{"formula": "atomic carbon adsorbed as a layer on Al/Ir-terminated IrAl(110)", "case": "in-plane cell area 1.02 nm²", "xc": "rev-vdW-DF2", "remark": "not checked against measurements; the surface itself rearranges; at best metastable in rev-vdW-DF2; may be far too high, as forms that rebuild the surface were set aside", "average formation energy per adsorbate with respect to CH₄ and H₂ gases, 9.8 adsorbates/nm² [eV]": 3.12}
{"formula": "CH/Ir(111)", "case": "in-plane cell area 1.03 nm²", "xc": "r2SCAN+rVV10//rev-vdW-DF2", "average formation energy per adsorbate with respect to CH₄ and H₂ gases, 1.0 adsorbates/nm² [eV]": 0.41, "average formation energy per adsorbate with respect to CH₄ and H₂ gases, 3.9 adsorbates/nm² [eV]": 0.52, "average formation energy per adsorbate with respect to CH₄ and H₂ gases, 5.8 adsorbates/nm² [eV]": 0.61, "average formation energy per adsorbate with respect to CH₄ and H₂ gases, 7.8 adsorbates/nm² [eV]": 0.69, "average formation energy per adsorbate with respect to CH₄ and H₂ gases, 9.7 adsorbates/nm² [eV]": 0.78, "average formation energy per adsorbate with respect to CH₄ and H₂ gases, 11.6 adsorbates/nm² [eV]": 0.89}
{"formula": "an adlayer of NH2 on Si/Ti-terminated C54-TiSi2(131) (axes a < b < c)", "case": "1.11 nm² cell", "xc": "rev-vdW-DF2", "remark": "not checked against measurements; the surface itself rearranges; at best metastable in rev-vdW-DF2", "average formation energy per adsorbate with respect to NH₃ and H₂ gases, 14.5 adsorbates/nm² [eV]": -0.24}
{"formula": "an adlayer of atomic C on Rh(111)", "case": "1.01 nm² cell", "xc": "r2SCAN+rVV10//rev-vdW-DF2", "remark": "the slab's lower magnetic state isn't used", "average formation energy per adsorbate with respect to CH₄ and H₂ gases, 11.9 adsorbates/nm² [eV]": 2.59}